Crystal  Symmetry  Theory  Bulk elastic modulus [GPa]
CoPd₃As₂  P-62m, no. 189  r²SCAN  168
BaFe₂O₃(OH)₂·9H₂O  P-1, no. 2  r2SCAN+U+rVV10  26
U₂Co₃Al  R-3m, no. 166  r²SCAN  159
Ta₄Nb₂Fe₇H₃  R32, no. 155  r²SCAN  170
ScZr₆TiB₁₆  P6/mmm, no. 191  r²SCAN  239
Ir₃Ge₇  Im-3m, no. 229  r²SCAN  163
Ti₅VCrBi  R3m, no. 160  r²SCAN  103
MgZrCo₄  F-43m, no. 216  GGA-PBEsol  170